Computed values

Task: estimate the transition-state theory on HSE06-D3(BJ)//r2SCAN+rVV10 result for the reaction O-H* + MoO2Cl2 → O-MoO2Cl* + HCl at a full inhibitor layer of dichlorodimethylsilane (bound by SiMe2Cl2 + H* → SiC2H6Cl* + HCl; 2.8 per nm²) on amorphous SiO2 surface with an OH density of 4.1 nm⁻² (cell footprint 1.45 nm², gas pressure set to 10 Pa) (remark: not checked against measurements; one patch of a glass that a learned potential made; the slab has a lower form; with estimated vibrations).
Answer: log10 of the net rate per site in s⁻¹, ignoring competing reactions (250 °C) -4.6, log10 of the net rate per site in s⁻¹, ignoring competing reactions (400 °C) -3.7 and log10 of the net rate per site in s⁻¹, ignoring competing reactions (550 °C) -3.1

Q: What does transition-state theory on rev-vdW-DF2//r2SCAN+rVV10 give for the reaction [C2H2N3]H* + HfCl4 → [C2H2N3]HfCl3* + HCl at a full inhibitor layer of 1,2,4-triazole (bound by triazole → C2H3N3*; 3.8 per nm²) on pristine Ru(0001) (cell footprint 1.57 nm², gas pressure set to 10 Pa) (remark: not checked against measurements; from a constrained structure, not a true saddle; the true top may be higher; with estimated vibrations)?
A: The log10 of the net rate per site in s⁻¹, ignoring competing reactions (150 °C) is -5.8, the log10 of the net rate per site in s⁻¹, ignoring competing reactions (250 °C) is -2.2 and the log10 of the net rate per site in s⁻¹, ignoring competing reactions (350 °C) is 0.3.

Task: estimate the transition-state theory on r2SCAN+rVV10 result for the reaction Mo(cht)(CO)2* + H2 → Mo(cht)(CO)(H2)* + CO on amorphous Si3N4 with 4.3 NH2 and 4.3 NH per nm², carrying the product of Mo(cht)(CO)3 → Mo(cht)(CO)2* + CO (1.16 nm² cell, gas at 10 Pa) (remark: not checked against measurements; its edge-sharing tetrahedra may be unusually reactive; one patch of a glass that a learned potential made; the slab has a lower form; with estimated vibrations).
Answer: log10 of the net rate per site in s⁻¹, ignoring competing reactions (150 °C) -20.2, log10 of the net rate per site in s⁻¹, ignoring competing reactions (250 °C) -15.7, log10 of the net rate per site in s⁻¹, ignoring competing reactions (350 °C) -12.6 and log10 of the net rate per site in s⁻¹, ignoring competing reactions (450 °C) -10.3